RPBE ΔSCF on r²SCAN+rVV10 geometries predicts that a C atom (in C10H9Ni; bonded to H and 2 C, and to 3 Mo of the surface) of reacted NiCp2 (split into C10H9Ni (on Mo) and H (on Mo)) on clean (110) surface of molybdenum (surface coverage 0.89 nm⁻²) (remark: its lab check passed, but had no case like this; other products may be lower) has a core-level C 1s binding energy (from the Fermi level, calibrated to one measured line) of 284.51 eV.
DFT-r2SCAN predicts that an N vacancy near the interface of Si3N4 on polar Al0.25Ga0.75N surfaces (5.0 Å into the amorphous Si3N4 from interface 1, the metal face, (0001), of Al0.25Ga0.75N against Si3N4, at a site bonded to 3 Si, Fermi level at the VBM of Al0.25Ga0.75N, against N2 molecules) (remark: one site in one model; includes a wider rearrangement of the stack; not checked against measurements) has a formation energy (charge +1) of -2.44 eV, a formation energy (charge 0) of -0.40 eV and a formation energy (charge -1) of 2.37 eV.
DD-r²SCAN gives Re_Ga in beta-Ga2O3 (Ga site, CN = 6 (O), d_avg = 2.00 Å, M = 2 μB (q = +2), 3 μB (q = +1)) (remark: such values missed their lab check) a vertical emission energy if radiative (electron capture at charge +2) of 2.22 eV and a vertical photoionization energy (electron release from charge +1) of 4.34 eV.
BEEF-vdW on rev-vdW-DF2 geometries gives an ordered monolayer of the silanetriol C8H20O3Si (O-H* + R-Si(OH)3 → O-Si(OH)2R* + H2O, R = octyl) on hydroxylated alpha-Al2O3(1-102), 4.1 terminal OH nm⁻² and 4.1 bridging OH nm⁻² (areal density 4.11 nm⁻², 1-molecule supercell) (remark: this kind of calculation missed its lab check; such changes were mostly too negative; the silanes aren't cross-linked; protons moved, so the layer isn't quite the equation's product) a change in work function on coating (the step in the vacuum level, with no band bending) of 0.96 eV.
LAK on r²SCAN geometries gives an O atom (neighbours Ga at 1.86 Å (which has 4 O), Ga at 1.93 Å (5 O), In at 2.24 Å (6 O); 2.55 Å from the defect) at interstitial H (charge -1; as H on metal; nearest metals Ga at 1.7 Å, Zn at 1.7 Å, Ga at 2.5 Å, In at 3.5 Å and In at 3.6 Å) in amorphous phase of In-Ga-Zn-O with 2:3:1 cation stoichiometry (remark: such values missed their lab check; a learned potential made the glass; usually not the lowest form at this charge; includes a lasting rearrangement of the glass) a quadrupole coupling C_Q of ¹⁷O of 3.17 MHz and a field-gradient asymmetry η of 0.65.
DD-PBE0 on HSE06 geometries predicts that Fe_i in cubic GaAs (charge +1, spin 3/2, about C3v symmetry, nucleus: As with 4 Ga at 2.47 to 2.49 Å and 1 Fe at 2.88 Å, 2.88 Å from the atom with the most spin, mean of 3 alike) has a quadrupole coupling eQVzz/h of ⁷⁵As of 35.3 MHz and a net spin on the atom (in its Voronoi cell) of -0.005 electrons.
DFT-r2SCAN predicts that the (Si_La + O_i) complex in hexagonal La2O3 (charge -1, at a 4-fold site of O, C1 but nearly Cs symmetry, local vibrational mode: the 3rd highest of 5) (remark: its lab check passed, but had no case like this; the structure may be metastable in r2SCAN) has an isotope shift of the harmonic wavenumber (³⁰Si in place of ²⁸Si at the defect's Si) of -11.3 cm-1.
DFT-r2SCAN predicts that an In atom (bonded to 6 O at 2.00 to 2.48 Å) in In-Zn-O in the amorphous phase (In:Zn at. ratio 1:2) (undefected host, quenched structure no. 6) (remark: such values missed their lab check, which had only other elements; a learned potential made the glass) has a quadrupole coupling C_Q of ¹¹⁵In of -340 MHz and a field-gradient asymmetry η of 0.64.
DD-PBE0 on HSE06 geometries predicts that the (S_O + Sr_Hf) complex in baddeleyite-type HfO2 (charge -1, spin 1/2, on the O site with 3 Hf at a mean 2.08 Å, about C1 symmetry, nucleus: Sr with 6 O at 2.27 to 2.47 Å and 1 S at 2.92 Å, part of the defect, 2.92 Å from the atom with the most spin) (remark: this charge is never the stable one) has a quadrupole coupling eQVzz/h of ⁸⁷Sr of 67.6 MHz and a net spin on the atom (in its Voronoi cell) of 0.019 electrons.
PBEsol on r²SCAN geometries gives a single interstitial Ir atom in a-GeO2 (E_F halfway between the valence and conduction band edges) (remark: not checked against measurements; a learned potential made the glass) a most stable charge state of 1 e.
DFT-r2SCAN predicts that an O atom (bonded to 2 In and 2 Ga; 3.10 Å from the defect) at interstitial H (charge +1; as a hydroxyl; nearest metals Ga at 2.3 Å, In at 2.6 Å, Ga at 2.8 Å, Ga at 2.8 Å and Ga at 2.9 Å) in amorphous phase of In-Ga-Zn-O with 1:2:1 cation stoichiometry (remark: such values missed their lab check; a learned potential made the glass; the sign means little, as η is near 1) has a quadrupole coupling C_Q of ¹⁷O of -3.43 MHz and a field-gradient asymmetry η of 0.90.
r²SCAN-D4//ωB97X-D3(BJ) predicts that the gas-phase ion-pair formation e⁻ + MgPhCl → MgCl⁻ + Ph⁺ + e⁻ (remark: not checked against measurements) has a thermochemical threshold energy at 0 K of 9.62 eV.
HSE06 ΔSCF on r²SCAN geometries gives an O atom (neighbours In at 2.08 Å (which has 5 O), In at 2.12 Å (3 O), In at 2.15 Å (6 O); 2.79 Å from the defect) at an O vacancy (charge 0; the missing O was bonded to 3 In; nearest metals In at 1.8 Å, In at 2.0 Å, In at 2.6 Å, In at 3.5 Å and In at 3.8 Å) in amorphous In2O3 (a-In2O3) (remark: not checked against measurements; a learned potential made the glass; the structure isn't a minimum in HSE06) a core-level O 1s binding-energy shift (relative to its element's mean in the defect-free film) of -0.34 eV.
r²SCAN on HSE06 geometries gives Pt_C in C (Fd-3m) (charge +1, spin 1/2, about C3v symmetry, nucleus: C with 3 C at 1.49 to 1.52 Å and 1 Pt at 1.86 Å, 3.12 Å from the atom with the most spin, mean of 3 alike) a net spin on the atom (in its Voronoi cell) of 0.037 electrons.
LAK + Landauer transport gives P impurity at the bcc W Σ5 (210)[001] symmetric tilt GB (sitting substitutionally on W positions, solute excess counted as 1.11 solute atoms per nm²) (remark: the same calculation in r2SCAN missed its lab check on pure metals' clean boundaries; the functionals differ widely on the added resistance; may not be converged) a specific resistance added to the clean boundary's of 0.12 fΩ m², a specific resistance of 1.72 fΩ m², a mean electron reflection probability of 56.2 % and a Landauer conductance per area of 0.3273 ×10¹⁵ S/m².
DFT-r2SCAN predicts that germanium at the Σ5 (310)[001] symmetric tilt grain boundary in fcc iridium (solute swapped for an Ir atom 1.8 Å from the plane of the boundary, one per 0.94 nm² of boundary area) (remark: this method missed its lab check) has a segregation energy from a substitutional site in bulk Ir (negative if bound) of -0.86 eV.
r²SCAN ΔSCF on r²SCAN+rVV10 geometries predicts that a Zn atom (in CH3Zn; bonded to C, and to 2 O of the surface) of the adsorbed product of the step O-H* + ZnMe2 → O-ZnMe* + CH4 on hydroxylated wurtzite ZnO(0001) surface with 5.6 OH per nm² in bridge sites (surface coverage 0.92 nm⁻²) (remark: its lab check passed, but had no case like this; the slab has an unscreened polarization field; the product may have lower forms) has a final-state (screening) part of the Zn 2p3/2 shift (relative to the substrate's own line) of -0.06 eV.
r²SCAN+rVV10 on rescaled PBEsol geometries gives adsorbed atomic Br on the (100) surface of Cu (Fm-3m) (unreconstructed, with the step along [011], on the vicinal (9 -1 1) surface with terraces 11.4 Å wide, one Br per 7.6 Å of step) (remark: this method missed its lab check; the binding is too near zero to tell its sign) a binding energy to the step (from its best terrace site to its best step site, positive if it gathers at steps) of 0.03 eV, a change in the step energy per length (on moving the Br from the terrace to the step) of -4 meV/Å, a log10 of the ratio of its best step site's occupancy to its best terrace site's (dilute Boltzmann estimate at 25 °C) of 0.5, a log10 of the ratio of its best step site's occupancy to its best terrace site's (dilute Boltzmann estimate at 200 °C) of 0.3 and a log10 of the ratio of its best step site's occupancy to its best terrace site's (dilute Boltzmann estimate at 400 °C) of 0.2.
r²SCAN on HSE06 geometries predicts that the (Ti_Hf + V_Si) complex in hafnon (HfSiO4) (charge -3, spin 1/2, about Cs symmetry, nucleus: Si with 4 O at 1.62 to 1.63 Å, 3.72 Å from the atom with the most spin) (remark: the isotropic part lacks core polarization) has an isotropic ²⁹Si hyperfine coupling a of -28.9 MHz and an axial ²⁹Si hyperfine coupling b (A∥ = a + 2b) of -3.09 MHz.
r²SCAN molecular dynamics gives one impact of a neutral 25 eV Ar atom on reconstructed clean β-Si3N4(0001) (normal incidence, aimed at a point 0.1 Å from the middle of the widest gap between the top atoms, trajectory passing 0.24 Å from N 1.7 Å below the top and 1.54 Å from Si 1.9 Å below the top, slab at 0 K, depth measured down from the host's highest atom, negative above it) (remark: one trajectory, not a mean) a kinetic energy of the slab (at 70.8 fs) of 4.71 eV, a kinetic energy of the slab (at 98.5 fs) of 6.58 eV, a kinetic energy of the slab (at 135 fs) of 7.14 eV, a kinetic energy of the slab (at 151.8 fs) of 6.40 eV, a kinetic energy of the slab (at 167.9 fs) of 4.90 eV and a kinetic energy of the slab (at 201.4 fs) of 5.84 eV.
r²SCAN+rVV10//rev-vdW-DF2 predicts that the reaction CH3CH2I* → CH2CH2I* + H* on Ru(0001) precovered with 2.9 tmm per nm² (1.02 nm² cell, tmm: trimethylenemethane) (remark: the same calculation in rev-vdW-DF2 missed its lab check on clean surfaces' barriers; further bonds break past the saddle) has an activation barrier from the adsorbed reactant of 0.72 eV and an energy of the transition state relative to the gas-phase reactant of 0.32 eV.
optB88-vdW//rev-vdW-DF2 gives MoO2Br2 adsorbed on a silicon-terminated Mo3Si(110) slab precovered with 17.7 molybdenum atoms per nm² (periodic surface cell of 1.35 square nanometres) (remark: the same calculation in rev-vdW-DF2 missed its lab check on clean surfaces; it may split as it lands) an adsorption energy (negative if bound) of -7.48 eV.
HSE06 ΔSCF on r²SCAN+rVV10 geometries gives a C atom (in C6H16N2Ti; bonded to 3 H and C; one of 2 alike) of the adsorbed product of the step O-H* + O-Ti(NEtMe)3* → (O)2Ti(NEtMe)2* + HNEtMe (earlier: Ti(NEtMe)4 binds at O-H and loses NEtMe as HNEtMe) on hydroxylated anatase TiO2(001) surface (4.7 terminal OH/nm²) (surface coverage 0.78 nm⁻²) (remark: not checked against measurements; the real surface's full reconstruction is left out; the product may have lower forms) a core-level C 1s binding-energy shift (relative to C bonded to 3 H and C in gaseous Ti(NEtMe)4) of 0.29 eV.
ωB97M-V/SMD//B3LYP-D4 gives the transition state for hydrolytic cleavage of the Al-As bond of the Al(OH)2(H2O)-AsH2 cluster of AlAs under acid attack by H3O⁺ in water (3 further explicit waters, etchant at 1 mol/L, hydrolysis; at this point: Al-As breaks and H transfer) a Al-As Wiberg bond order (bond to the leaving group) of 0.25, an intrinsic atomic orbital charge on the central Al of 1.48 e and an intrinsic atomic orbital charge on the leaving As of -0.55 e.
ωB97M-V/SMD//B3LYP-D4 gives the reaction in which HF, acting with the H3O⁺ cation, splits the Ga–O bond of Ga(OH)2(H2O)–OSi(OH)3 (a cluster model of gallium silicate) in water (pathway with the new ligand coordinating to the metal first, 3 additional explicit waters, preformed etchant complex at 1 mol/L) (remark: this method missed its lab check; the metal has fewer neighbors than in many solids, so may react far more easily than its film; the metal may hold too few waters; ωB97M-V's barriers on metals are below measured ones; forms with a further bridge, which can be much lower, were left out) a Gibbs energy barrier at 25 °C (largest rise from the reactants or any minimum reached first) of 45.9 kJ/mol and a log10 of the Eyring rate per bond in s⁻¹ (25 °C, 1 mol/L of preassociated etchant) of 4.8.
HSE06 on r²SCAN geometries predicts that a Zn atom (bonded to 4 O at 1.89 to 2.00 Å) in amorphous In-Ga-Zn oxide (In:Ga:Zn = 2:1:3) (defect-free, quenched sample 3) (remark: such values missed their lab check; a learned potential made the glass) has a quadrupole coupling C_Q of ⁶⁷Zn of -20.3 MHz.
PBE0-D3(BJ) on r²SCAN+rVV10 geometries gives the reaction Zn-O + H2 → Zn-H + H-O of one molecule with one Zn-O bond in non-crystalline ZnSnO3 (local environment of one typical 2.07 Å bond: 4 O around the attacked Zn, 3 Zn and 1 Sn around the departing O, with angles of 80°, 109° and 125° to the bond at the latter) (remark: a learned potential made the glass; reducing the cations instead may be far more favourable; a higher saddle may lie on the way) a computed gap of the cell at Γ (at the transition state) of 3.00 eV.
ωB97M-V//ωB97X-D3(BJ) gives the gas-phase ligand exchange RhF6 + SiCl4 → RhClF5 + SiCl3F (remark: not checked against measurements) a transition-state enthalpy at 298 K (relative to the separated reactants, quartet path, step 2 of 2) of -82.9 kJ/mol.
HSE06 on r²SCAN+rVV10 geometries gives a Pca2_1 Hf0.5Zr0.5O2 (010) slab in vacuum (6 cation layers) (polar c axis, alternating Hf and Zr planes, under -1.5% biaxial strain, clean surfaces) (remark: not checked against measurements; it may have no barrier to the lower form; only metastable) a surface energy (mean of both faces, relative to the equally strained crystal) of 1.90 J/m2, an energy relative to the bulk monoclinic (P21/c) phase without strain of 595.6 meV per cation and a magnitude of the difference between its faces' vacuum levels of 0.00 eV.
HSE06 on r²SCAN+rVV10 geometries gives antipolar o-HfO2 (Pbca) with 6.25% Gd cation substitution compensated by 1.56% vacancies on the O sublattice (lattice-matched to the polar phase's (111) plane under -2% biaxial strain, own minimum-energy orientation, cation disorder from a single Hf30Gd2O63 SQS) (remark: not checked against measurements; 4f levels left out) a highest filled level relative to the polar Pca21 film's (aligned at the anions) of -0.15 eV and a lowest empty level relative to the polar Pca21 film's (aligned at the anions) of 0.58 eV.
HSE06 on r²SCAN geometries predicts that SiC (P6_3mc) (6H phase, sheared along [-12-10] on (10-10), remaining stresses zero) (remark: on a coarse k-mesh that may miss the band edges) has a band gap (at r2SCAN's highest stress) of 0.00 eV.
DFT-r2SCAN gives an In atom (bonded to 5 O and 1 H; to 6 O without the defect; 2.16 Å from the defect) at an O vacancy with one H 2.0 Å away (charge -1; as H on metal; the missing O was bonded to 3 In; the metals nearest to the vacant site are In at 1.7 Å, In at 1.7 Å, In at 2.2 Å, Ga at 3.6 Å and Ga at 3.6 Å) in amorphous phase of In-Ga-Zn-O with 3:1:2 cation stoichiometry (remark: such values missed their lab check, which had only other elements; a learned potential made the glass; metals trap two of the electrons, and in HSE06 such forms are almost never as stable as charge +1) a quadrupole coupling C_Q of ¹¹⁵In of -126 MHz and a field-gradient asymmetry η of 0.71.